DFT results

HSE06 run on monoclinic K2MnU2Te6 (C2/m, no. 12) finished: calculated smallest valence-to-conduction band separation at the same k-point = 1.55 eV